DFT results

Formula; Symmetry; System; Functional; Remark; Result
free pair of neutral krypton and molybdenum atoms; -; lowest electronic state found, classical scattering, repulsive part of the potential, vs. center-of-mass energy; scalar-relativistic CCSD(T); "not checked against measurements; less sure, as one determinant describes the pair poorly"; "momentum-transfer cross section at 100 eV 4.92 Å²; momentum-transfer cross section at 300 eV 3.05 Å²; momentum-transfer cross section at 1000 eV 1.61 Å²; momentum-transfer cross section at 3000 eV 0.842 Å²"
reaction SiCl* → Cl* + Si* on Si-terminated HfSi(210) (axes b < c < a); -; -; rev-vdW-DF2; this method missed its lab check; transition-state energy relative to the adsorbed reactant 0.15 eV
IGZO; P2/m; Fᵢ-Fᵢ, Ga and Zn ordered in rows, charge -1, spin 1/2, about Cs symmetry, nucleus: In with 6 O at 2.14 to 2.24 Å, 3.12 Å from the atom with the most spin; HSE; "this charge is never the stable one; the sign means little, as η is near 1"; "quadrupolar coupling constant C_Q of ¹¹⁵In 170 MHz; η_Q 0.95"
Si₄₀O₇₀ model of amorphous SiOₓ with x = 1.75; -; reaction Si-O + H2O → Si-OH + H-O of one molecule with one Si-O bond, one representative site, d(Si–O) = 1.62 Å, ∠Si–O–Si = 125°, attacked Si bound to 4 O, leaving O to 2 Si; rev-vdW-DF2 on r²SCAN+rVV10 geometries; "not checked against measurements; the glass is a bond-switching model"; energy of the pre-reaction complex relative to the gas-phase molecule and the bare glass -0.40 eV